compound	space group	case	functional	remark	result
triclinic aluminum tantalate	P1	-	DFT (PBEsol)	-	hole mass (harmonic mean over directions) 2.829 m_e
tetragonal cadmium metaborate	I4/m	-1.2% uniaxial strain parallel to [001]	DFT (PBEsol)	-	hole mass (harmonic mean over directions) 1.464 m_e; energy relative to the unstrained cell 1.992 meV/atom; uniaxial stress, positive in tension -4.670 GPa
monoclinic Ba1 Li1 Te3 Y1	P2$_{1}$/m	-	r2SCAN meta-GGA	doubtful	hole mass (harmonic mean over directions) 0.651 m_e
rhombohedral Bi1 Cl6 In1	R-3	-	r2SCAN meta-GGA	doubtful	hole mass (harmonic mean over directions) 1.594 m_e
orthorhombic Ba3 Cd1 O4	Cmmm	fixed Ba$_{3}$SrO$_{4}$ cell	TPSS	doubtful	hole mass (harmonic mean over directions) 1.005 m_e
triclinic C$_{18}$H$_{16}$N$_{4}$O$_{2}$	P-1	4 GPa	GLLB-SC	-	hole mass (harmonic mean over directions) 3.304 m_e
Pb3O4	Pbam	+0.5% biaxial strain in the (001) plane	DFT (PBEsol)	-	hole mass (harmonic mean over directions) 0.447 m_e; energy relative to the unstrained cell 0.214 meV/atom; mean in-plane stress, positive in tension 0.404 GPa
TlSr2BiO5	Immm	-	DFT (PBEsol)	-	hole mass (harmonic mean over directions) 1.040 m_e
hexagonal strontium nickelate	-	6 GPa	rev-vdW-DF2	-	hole mass (harmonic mean over directions) 3.257 m_e
C30H12O4	P-1	-	mBEEF	doubtful	hole mass (harmonic mean over directions) 2.161 m_e
orthorhombic lead carbonate	Pmmn	-	r²SCAN+rVV10	doubtful	hole mass (harmonic mean over directions) 2.680 m_e
trigonal Hf1 S4 Sn1	P-3m1	-	rVV10	doubtful	hole mass (harmonic mean over directions) 1.391 m_e